First-principles data

* B-Ta2O5 (C2/c), interstitial Cl: DFT-r2SCAN (remark: this charge state isn't settled) Bader charge of the Cl atom in charge state +5 1.87 e, Bader charge of the Cl atom in charge state +3 1.01 e
* 2H-WS2 (P63/mmc), Cl on S's site: r2SCAN+rVV10 Bader charge of the Cl atom in charge state +1 -0.52 e, Bader charge of the Cl atom in charge state 0 -0.56 e, Bader charge of the Cl atom in charge state -1 -0.57 e
* zircon-type hafnium silicate, Cl substituting for O (Cl_O): DFT-r2SCAN Bader charge of the Cl atom in charge state +1 -0.75 e, Bader charge of the Cl atom in charge state -1 -0.65 e
* α-TeO2 (P41212), interstitial Cl: DFT-r2SCAN Bader charge of the Cl atom in charge state +1 0.16 e, Bader charge of the Cl atom in charge state -1 -0.58 e